DFT results

## an extra O atom in amorphous WN, in one cell, at the most stable site, with nearby atoms W 1.96, W 1.99, W 2.02 Å away, without zero-point energy
RPBE on rescaled r2SCAN geometries results
remark: not checked against measurements; a most stable site has a host atom moved to another place, and a lower one may have been missed; a learned potential made the glass
incorporation energy per atom at the most stable site (triplet O2 gas reference): -2.46 eV

## antipolar orthorhombic (Pbca) Hf0.25Zr0.75O2 with Ba on 6.25% of the cation sites and compensating vacancies on 3.12% of the O sites, stress-free, one quasi-random Zr23Hf7Ba2O62 cell
DFT (LDA) results
remark: not checked against measurements
energy referenced to the polar Pca21 structure: -21.9 meV per formula unit

## TaN (P-6m2, hexagonal), vacancy-mediated migration of platinum, on the N sublattice, in a pair with one N vacancy
DFT-r2SCAN results
remark: not checked against measurements; the host rearranges differently round the pair and the lone vacancy
solute–vacancy binding energy (positive = attractive): 1.12 eV

## h-BN (P63/mmc, hexagonal), N_{B}–N_{B} pair, at the measured lattice, charge -1, spin 1/2, about C1 symmetry, nucleus: B with 3 N at 1.43 to 1.44 Å, 2.43 Å from the atom with the most spin
DFT-HSE06 results
remark: a lower, rearranged state exists
nuclear quadrupole coupling constant of ¹¹B: 3.57 MHz
EFG asymmetry parameter η: 0.05
atomic spin population (Voronoi partitioning): 0.011 electrons
N_s↑ − N_s↓ in the atom's PAW sphere: 0.003 electrons
atomic p spin population ρ_p (PAW sphere): 0.007 electrons

## 2H-AlN, C_{N}–Ti_{Al} pair, charge +1, spin 1/2, about C3v symmetry, nucleus: N with 1 Ti at 1.92 Å and 3 Al at 1.92 to 1.93 Å, 3.15 Å from the atom with the most spin, mean of 3 alike
r2SCAN on HSE06 geometries results
¹⁴N nuclear quadrupole coupling constant: -0.42 MHz
atomic spin population (Voronoi partitioning): -0.005 electrons

## hydroxylated rutile SnO2(110), with 4.7 terminal OH and 4.7 bridging OH per nm², C atom (in C2H6Al; bonded to 3 H and Al; one of 2 alike) of the adsorbed product of the step O-H* + AlMe3 → O-AlMe2* + CH4, coverage 0.78 per nm²
PBEsol ΔSCF on r2SCAN+rVV10 geometries results
remark: its lab check passed, but had no case like this; the product may have lower forms
C 1s core-level binding energy (CLBE, from the surface's pre-adsorption vacuum level, aligned to one measured peak): 288.09 eV

## hydroxylated wurtzite ZnO(0001) (5.6 bridging OH/nm²), Cl atom (bonded to Zn of the surface) of reacted SiH2Cl2 (split into ClH2Si (on O) and Cl (on Zn)), 0.92 nm⁻² coverage
PBEsol ΔSCF on r2SCAN+rVV10 geometries results
remark: not checked against measurements; the slab has an unscreened polarization field; other products may be lower
Cl 2p3/2 binding energy shift relative to Cl bonded to Si in gas-phase SiH2Cl2: -4.87 eV

## sulfur-doped cubic BN (space group F-43m), 3.12% N-site substitution, 2.7×10²¹ cm⁻³, periodically repeated neutral dopants, lattice constants fixed at the undoped r2SCAN values, no SOC
DFT-r2SCAN results
remark: not checked against measurements
ε_F − ε_c for rigid undoped-host bands at matched electron concentration: 0.741 eV
rigid-band DOS at E_F of the host at the same n-type carrier concentration: 5.8e+21 per eV per cm³